DFT results

Task: estimate the r²SCAN+U shifted to the HSE06 gap result for monoclinic CaCr2O6 [C2/m, No. 12].
Answer: n(0) 2.07, electronic part of the relative permittivity (εel) 4.27, index of refraction at 589 nm 2.18, optical birefringence (λ → ∞) 0.176, optical birefringence at 589 nm 0.217 and Abbe no. 8.2

Q: What does DFT (r2SCAN) give for RhCuGe [P4/nmm]?
A: The V/N is 13.4 A^3/atom.

Q: What does DFT (r2SCAN) give for Ba5MgIn2 [I4/mcm]?
A: The Ba 5p orbital occupancy per atom is 6.0, the occupied Ba 5p band center relative to the Fermi level is -14.46 eV, the In 5s orbital occupancy per atom is 1.6, the occupied In 5s band center relative to the Fermi level is -4.94 eV, the In 5p orbital occupancy per atom is 3.1 and the occupied In 5p band center relative to the Fermi level is -0.87 eV.

Q: What does hybrid DFT (HSE06) give for monoclinic TaTe2Br2 [C2/m, No. 12]?
A: The calculated direct band gap is 0.64 eV, the calculated band gap including spin-orbit coupling is 0.48 eV and the calculated lowest direct energy gap with spin–orbit effects is 0.67 eV.

Q: What does DFT (r2SCAN) give for rhombohedral Mg3Ni2 [R-3, No. 148]?
A: The ρλ product along the least favorable axis is 16.4 ×10⁻¹⁶ Ω m².

Q: What does r²SCAN+rVV10 give for monoclinic RbNpCl4 [C2/c, No. 15]?
A: The magnetization is 0.25 T.

Task: estimate the DFT (r2SCAN) result for monoclinic Hf2Pd3Zn2 [C2/m, No. 12].
Answer: density of states at the Fermi level with spin-orbit coupling 0.40 per eV per atom

Q: What does DFT (r2SCAN) give for KYW2O8 [C2/c]?
A: The mean Bader basin volume V_Bader of K is 18.4 Å³, the mean Bader basin volume V_Bader of Y is 12.2 Å³, the mean Bader basin volume V_Bader of W is 9.2 Å³ and the mean Bader basin volume V_Bader of O is 13.6 Å³.

Q: What does DFT (r2SCAN) give for xenotime YPO4?
A: The electron effective mass is 1.80 m_0.

Q: What does DFT (r2SCAN) give for orthorhombic YFeIr [Imma, No. 74]?
A: The absorptive part of the interband relative permittivity at 0.5 eV is 43, the absorptive part of the interband relative permittivity at 0.75 eV is 40, the absorptive part of the interband relative permittivity at 1 eV is 44, the absorptive part of the interband relative permittivity at 1.25 eV is 33, the absorptive part of the interband relative permittivity at 1.5 eV is 25 and the absorptive part of the interband relative permittivity at 2 eV is 21.

Q: What does r²SCAN+U give for tetragonal MgFeTiO4 [P4_1, No. 76]?
A: The onset of opposite-spin states below the top of the valence band is 0.79 eV and the conduction band edge splitting ΔEc between spin channels is 0.40 eV.

Q: What does DFT (r2SCAN) give for MgAg4Al [Amm2]?
A: The CIE 1976 lightness is 87, the color coordinate a* is 3, the b* value is 2 and the CIELAB chroma is 3.